RPBE at r2SCAN's lattice gives Ge on C's site next to O on C's site in C (Fd-3m) (charge -1, C1 symmetry) an oxygen–carbon bond distance in the defect center of 1.313 Å.
r2SCAN+rVV10 predicts that a short-circuited Mo(110)/ZrO2(001)/Mo(110) capacitor with a polar Pca2_1 film (8 cation planes thick, bcc Mo strained to fit the film, abrupt single-domain model, polarization counted from cubic fluorite, with 1/2 O removed for each outermost cation at its top interface, polarized toward the top interface, planes counted from the interface that the polarization points away from) (remark: not checked against measurements) has an average cation Bader charge in cation layer 1 of 2.44 e, an average cation Bader charge in cation layer 2 of 2.68 e, an average cation Bader charge in cation layer 3 of 2.68 e, an average cation Bader charge in cation layer 4 of 2.68 e, an average cation Bader charge in cation layer 5 of 2.68 e and an average cation Bader charge in cation layer 6 of 2.68 e.
HSE gives Ir_Y in Y3Al5O12 garnet (chemical potentials referenced to the elemental phases) (remark: a hybrid suits this metal reservoir poorly; not checked against measurements) a defect formation energy of the -1 charge state for E_F at the valence band edge of 14.45 eV and a defect formation energy of the -2 charge state for E_F at the valence band edge of 18.56 eV.
GGA-PBEsol predicts that Si,Ti-codoped polar orthorhombic ZrO2 (Pca2₁) with 3.12% Si and 3.12% Ti on the cation sites (zero stress, single Zr30SiTiO64 SQS, homogeneous polarization switching via Pbcm, O ions crossing the cation planes) (remark: not checked against measurements; the polar phase is strongly distorted) has a polarization reversal barrier of 131.9 meV per formula unit, an energy difference between the reversed and initial states at fixed dopant positions of 1.8 meV per formula unit and a P_sp (half the switching charge along c) of 76.9 μC/cm2.
DD-PBE0 on HSE06 geometries gives the Al_Hf-H_i complex in HfZrO4 (Pc, monoclinic) (polar orthorhombic phase, Hf and Zr in alternate (001) planes, charge -1, spin 1/2, about C1 symmetry, nucleus: Zr with 7 O at 2.06 to 2.48 Å, with the most spin) (remark: not checked against measurements; this charge is never the stable one) a ⁹¹Zr quadrupole coupling constant C_Q of 45.8 MHz.
BEEF-vdW on rev-vdW-DF2 geometries gives an ordered monolayer of the phosphonic acid C8H19O3P (R-PO(OH)2 → RPO3* + H2, R = octyl) on bare Al(111) (3.63 molecules per nm², 1 per cell) (remark: not checked against measurements) a work function of the unfunctionalized surface of 4.28 eV.
rev-vdW-DF2 gives the reaction Mo(CH2CHCH2)Cp(CO)2* → Mo(CH2CHCH2)Cp(CO)* + CO* on Mo(110) precovered with 11.4 O per nm² (lateral cell area: 1.75 nm²) (remark: this method missed its lab check on clean surfaces' barriers; the layer rearranges into a higher form than its reference, and a lower one may exist; the layer has a lower arrangement that the search missed; only an estimate, as no saddle converged) a forward activation barrier from the adsorbed reactant of 1.12 eV.
HSE gives O_i point defect near the interface of a-HfO2 on a-Al2O3 (site in a-Al2O3 at 0.9 Å from interface no. 2, bound to 2 O in the +2 state and to 2 Al plus 2 Hf in the -2 state) (remark: one site in one model; a metastable level; the glass itself may hold the carrier; the defect moves or rebonds away from this site; not converged with the cell's size; its depth differs with its charge; this method missed its lab check) a (+1/0) charge transition level above the VBM of amorphous HfO2 of 0.45 eV, a thermodynamic transition level (+1/0), energy below the conduction band minimum of amorphous HfO2 of 5.10 eV, a (+1/0) charge transition level above the VBM of amorphous Al2O3 of 0.25 eV and a thermodynamic transition level (+1/0), energy below the conduction band minimum of amorphous Al2O3 of 5.19 eV.
ωB97M-V/C-PCM//B3LYP-D4 gives the aqueous oxidation of the Si-As bond of SiH2(OH)-AsH2 (a cluster model of arsenic-doped silicon) by H2O2 with HCl (cluster + 3 explicit waters, 1 mol dm⁻³ etchant as a preassociated complex, competing non-lowest path, multistep oxidation) (remark: this method missed its lab check) a ΔG‡(25 °C, largest rise from reactants or any earlier minimum) of 87.4 kJ mol⁻¹.
HSE gives Ti_Al in AlN (charge -1, spin 1, about C3v symmetry, nucleus: Al with 4 N at 1.85 to 1.92 Å, 2.93 Å from the atom with the most spin, mean of 3 alike) a spin-up minus spin-down electron count in the atom's Voronoi cell of 0.019 electrons, a s-orbital spin population in the atom's PAW sphere of 0.002 electrons, a p-projected spin magnetization within the atom's PAW sphere of 0.001 electrons and a d-orbital spin population in the atom's PAW sphere of 0.004 electrons.
r2SCAN-D4//rev-vdW-DF2 gives the sublimation 1/2 In2(mmp)2(Me)4(s) → InC7H17O2(g) (molecular solid crystallizing in P21/c, primitive cell containing 2 formula units) (remark: the same calculation in rev-vdW-DF2 missed its lab check on differences between like compounds) a Δ_subH at 298 K of 139.8 kJ mol⁻¹.
HSE06 at r2SCAN's lattice gives the N_As-Si_Ga complex in GaAs (charge -1, Cs symmetry, local vibrational mode: the 3rd highest of 5) a harmonic frequency calculated in the 64-atom host supercell with one k-point of 349 cm⁻¹.
spin-polarized r2SCAN+rVV10 on geometries relaxed without spin predicts that a shorted capacitor with a tetragonal BaTiO3 (001) ferroelectric layer (P4mm) on SrRuO3(001) and under SrVO3(001), each electrode SrO-terminated at the film (17 cation planes thick, ending in TiO2, cubic perovskite SrRuO3 and cubic perovskite SrVO3 strained to fit the film, abrupt single-domain model, polarized away from the top interface) (remark: the same calculation in HSE06 missed its lab check; sensitive to spin; a band edge is near the Fermi level in r2SCAN+rVV10, so carriers may spill into the film) has an electron SBH at the interface on the tail side of the polarization vector of 0.59 eV, an n-type Schottky barrier with polarisation pointing towards the interface of 0.06 eV, a hole barrier height for polarization directed away from the interface of 1.63 eV and a hole SBH at the interface on the head side of the polarization vector of 2.16 eV.
HSE06 on r2SCAN geometries gives an O atom (neighbours Ga at 1.83 Å (which has 4 O), Ga at 1.90 Å (4 O), Ga at 2.12 Å (4 O); 2.57 Å from the defect) at interstitial H (charge -1; as H on metal; nearest metals Ga at 1.5 Å, Zn at 2.1 Å, Ga at 2.7 Å, Zn at 2.9 Å and Ga at 3.1 Å) in amorphous Ga-Zn mixed oxide with a molar Ga-to-Zn ratio of 1:1 (remark: such values missed their lab check; a learned potential made the glass; usually not the lowest form at this charge; includes a lasting rearrangement of the glass) a C_Q(¹⁷O) of 5.70 MHz and a quadrupolar asymmetry parameter η_Q of 0.41.
r²SCAN gives a Ga atom (bonded to 4 O; 3.98 Å from the defect) at an O vacancy with one H 3.4 Å away (charge -1; as H on metal; the missing O was bonded to 2 In, 1 Ga and 1 Zn; the metals nearest to the vacant site are In at 1.9 Å, In at 1.9 Å, In at 2.5 Å, Zn at 2.5 Å and Ga at 3.3 Å) in amorphous In-Ga-Zn-O (In:Ga:Zn = 3:1:1) (remark: not checked against measurements; a learned potential made the glass; metals trap two of the electrons, and in HSE06 such forms are almost never as stable as charge +1; without the cell's charged background, about 0.2 eV higher per unit of positive charge; with the core hole its sign may differ) an initial-state chemical shift of the Ga 1s binding energy from its mean in the defect-free film of -0.21 eV and a Ga 1s BE shift (initial state only, same atom, defective minus pristine) of -0.13 eV.
r2SCAN+rVV10 gives the band of the bend of SiH bonded to three Si (4 modes per cell) at the reacting site after the step Si-H* + Hf(NEt2)4 → Si-Hf(NEt2)3* + HNEt2 on hydrogen-terminated silicon (100)-(2×1) with one hydrogen atom at each end of every dimer (A_cell = 1.2 nm²) (remark: not checked against measurements; the product may have lower forms) an infrared intensity per cell for polarization perpendicular to the surface of 0.7 km/mol.
optB88-vdW//rev-vdW-DF2 gives the reaction Mo(C6H6)2* → Mo(C6H6)* + C6H6* on Si-terminated tetragonal MoSi2(112) precovered with 6.1 Cl per nm² (1.65 nm² cell) (remark: the same calculation in rev-vdW-DF2 missed its lab check on clean surfaces' barriers; the barrier may be too high, as the path starts above the reactants' lowest state; the surface itself rearranges; the layer rearranges into a higher form than its reference, and a lower one may exist; the search may have missed a lower arrangement of the layer; may include a further rebuilding of the surface; the clean surface's value is doubtful; only an estimate, as no saddle converged) a change in transition-state energy from the clean surface, with both energies relative to the gas of 0.08 eV.
r2SCAN+rVV10 gives a threefold-coordinated In atom (two As neighbors, one O neighbor, one dangling bond) near the Al2O3/In-terminated InAs(001) interface (0.7 Å into the InAs from interface 2, the lower cation-terminated (001) face of InAs against Al2O3, total charge 0, reaction: In• + NH3 → In-NH2 + H) (remark: one path at one site in one model; the released atom ends up bonded, not free; more than one step, with one saddle converged; a carrier stays in the bands, so the reacting atoms have another charge; not checked against measurements) an E_a (forward) of 2.17 eV and a reverse activation energy of 1.02 eV.
RPBE//rev-vdW-DF2 gives the reaction SiCl3N(CH3)2* → N(CH3)2* + SiCl3* on Ni/Si-terminated NiSi(010) (axes b < a < c) (remark: not checked against measurements) a ΔE_rxn (species adsorbed separately) of -0.63 eV.
transition-state theory on r2SCAN+rVV10 gives the reaction Si-N + CH3OH → Si-OCH3 + H-N of one molecule with one Si-N bond in amorphous Si2N2O (at one 1.69 Å bond picked as typical, with the attacked Si bonded to 1 O and 3 N, and the leaving N to 3 Si at angles of 90° and 156° to the bond) (remark: not checked against measurements; a learned potential made the glass; other bonds change too; the attacked bond doesn't fully break; no tunnelling or back reaction) a log10 of the reaction rate per bond in s⁻¹ at 400 °C, in equilibrium with the gas at 1 bar of -21.7 and a log10 of the reaction rate per bond in s⁻¹ at 900 °C, in equilibrium with the gas at 1 bar of -11.2.
r²SCAN predicts that CaO (Fm-3m) (in shear on (001) along [110], other stresses relaxed) has an initial shear modulus of 80 GPa.
HSE predicts that W_Hf in polar orthorhombic HfO2 (Pca2_1, orthorhombic) (charge -3, spin 1/2, about C1 symmetry, nucleus: Hf with 7 O at 2.05 to 2.25 Å, 3.62 Å from the atom with the most spin) (remark: hardly checked against measurements for such a metal; the electron may be partly the host's own; the isotropic part lacks core polarization) has an isotropic hyperfine coupling constant of ¹⁷⁷Hf of 10.2 MHz and a dipolar ¹⁷⁷Hf hyperfine coupling constant T (A∥ = a_iso + 2T) of 0.34 MHz.
LC-ωPBE-D3(BJ)/SMD//B3LYP-D4 gives OH⁻-mediated scission of the B–N bond in B(NH2)2–NHB(NH2)2 in water (boron nitride cluster model) (with 3 extra explicit water molecules and 1 M etchant, via an associative route) (remark: this method missed its lab check) a Gibbs free energy of the product complex relative to the separated reactants at 25 °C of 3.7 kJ mol⁻¹.
r2SCAN+rVV10 gives the removal of one surface atom as Nb(g) on initially bare Nb(110), after adsorbing 6.5 S per nm² (0.92 nm² cell) (remark: not checked against measurements; an upper bound) an E_removal (easiest site found, any ligands from the surface) of 7.41 eV.
ωB97M-V//ωB97X-D3(BJ) predicts that the GaF3···HN(CH3)2 reactant complex on the gas-phase protonolysis pathway to Ga(N(CH3)2)F2 + HF (2S+1 = 1) (remark: not checked against measurements) has an enthalpy relative to the separated reactants at 298 K of -180.0 kJ mol⁻¹.
GGA-PBEsol predicts that Ta at the Σ27 (115)[1-10] symmetric tilt grain boundary in fcc Cu (one solute atom per 1.00 nm²) (remark: only its sign in r2SCAN was checked against measurements) has an effect of solute on work of separation, per solute atom, Rice-Wang (positive = cohesion-enhancing, negative = embrittling), ground-state solute site on either fracture surface of 0.32 eV.
LAK on r2SCAN geometries gives an O atom (bonded to 4 In; to 3 In without the defect; 3.16 Å from the defect) at interstitial H (charge -1; as a hydroxyl; nearest metals Ga at 2.4 Å, In at 2.5 Å, In at 2.6 Å, In at 2.6 Å and In at 2.9 Å) in amorphous In-Ga mixed oxide with a molar In-to-Ga ratio of 2:1 (remark: such values missed their lab check; a learned potential made the glass; it may ionize in a larger cell; metals trap two of the electrons, and in HSE06 such forms are almost never as stable as charge +1) a C_Q(¹⁷O) of -2.40 MHz.
RPBE//rev-vdW-DF2 predicts that an adlayer of MeCp on Rh(100) (1.16 nm² cell) (remark: not checked against measurements; a forced packing, past saturation) has an E_f per adsorbate at 4.3 nm⁻² (average, referenced to CH4(g) and H2(g)) of 7.70 eV.
r²SCAN gives an O atom (bonded to 4 Zn; 2.89 Å from the defect) at an O vacancy holding two H (charge +2; as one H on metal and a hydroxyl; the missing O was bonded to 1 Ga and 3 Zn; nearest metals Zn at 1.7 Å, Zn at 2.0 Å, Zn at 2.9 Å, Ga at 3.0 Å and Zn at 3.1 Å) in amorphous Ga-Zn mixed oxide with a molar Ga-to-Zn ratio of 1:2 (remark: such values missed their lab check; a learned potential made the glass; includes a lasting rearrangement of the glass) a C_Q(¹⁷O) of 2.13 MHz and a quadrupolar asymmetry parameter η_Q of 0.55.
HSE06 ΔSCF on r2SCAN+rVV10 geometries gives a C atom (bonded to H, 2 C and Ru, and to Si of the surface) of intact adsorbed (benzene)(1,3-cyclohexadiene)ruthenium on surface of dried amorphous SiO2, with exposed Si atoms under strain and 1.4 free OH per square nanometre (θ = 0.69 nm⁻²) (remark: not checked against measurements; one small patch, and a learned potential made the glass; the surface is metastable, as it has a lower form) a core-level C 1s binding-energy shift (relative to C bonded to H, 2 C and Ru in gaseous Ru(C6H6)(chd), 1.43, 1.52 and 2.16 Å from its heavy neighbours) of 2.05 eV.
ωB97M(2) with measured sublimation enthalpies predicts that the reaction Ir(CH2CHCHCH2)Cp(g) + 10 H2O(g) → Ir(s) + CH2CHCHCH2(g) + 5 CO2(g) + 25/2 H2(g) (remark: the same calculation in ωB97M-V missed its lab check) has a reaction enthalpy ΔH at T = 298 K of 3.75 eV.
r²SCAN gives an added Al atom in a-As2Se3 (q = +3, ensemble mean over amorphous models, lowest-energy site in each) (remark: a learned potential made the glass; the guest binds to a flaw of the glass in some cells) a Bader charge of Al of 2.21 e and a net magnetic moment (spin) of 0.0 μB.